DFT results

Bi2Sb4Se6Te3 (C2/m), 2D sheet, 1 layer by r²SCAN+D3(BJ) => mean distance to the closest neighbouring atom 2.862 Å, thickness d from the bottommost to the topmost atom 7.276 Å, unit-cell parameter a 4.131 Å, b 21.51 Å
S3SeSn4 (Pm), 2D sheet, 1 layer by rev-vdW-DF2 => mean distance to the closest neighbouring atom 2.648 Å, thickness d from the bottommost to the topmost atom 8.502 Å, unit-cell parameter a 4.087 Å, b 4.335 Å
InN3Sc2 (001) surface (Immm), 9.6 Å film by PBEsol => mean distance to the closest neighbouring atom 2.140 Å, slab thickness d between the centres of the outermost atoms 8.052 Å, minimum distance between any two atoms 2.110 Å
LiFeN (P63mc), (11-20) surface, 7.3 Å film by PBEsol (remark: doubtful) => mean distance to the closest neighbouring atom 1.850 Å, slab thickness d between the centres of the outermost atoms 6.167 Å, minimum distance between any two atoms 1.713 Å